DFT results

dried amorphous SiO2, with strained, exposed Si and 1.4 free OH per nm², PCl3 adsorbed, 1.45 nm² cell
functional: r2SCAN+rVV10
remark: not checked against measurements; one patch of a glass that a learned potential made; the slab has a lower form
E_ads of the molecule (negative = bound): -0.60 eV